We ran DFT-r2SCAN on Ni$_{3}$GaSi$_{5}$ (#156) and found that its mean atomic volume is 13.2 Å³/atom.

When Pd5Be4P (R-3m) is calculated with DFT-r2SCAN, the mean atomic volume is 11.8 Å³/atom.

When LaNi2As2 (Imm2) is calculated with DFT-r2SCAN, the mean atomic volume is 18.0 Å³/atom.

When ZnSnP$_{2}$ (#164) is calculated with DFT-r2SCAN, the mean atomic volume is 22.7 Å³/atom.

When Hf$_{8}$N (#164) is calculated with DFT-r2SCAN, the mean atomic volume is 20.3 Å³/atom.

When ThSiS4 (P21/c) is calculated with DFT-PBEsol, the mean atomic volume is 22.0 Å³/atom.

When TlNb$_{3}$O$_{8}$ (#35) is calculated with DFT-r2SCAN, the mean atomic volume is 13.4 Å³/atom.

When RuCd$_{7}$As$_{16}$ (#23) is calculated with r2SCAN+rVV10, the mean atomic volume is 24.2 Å³/atom.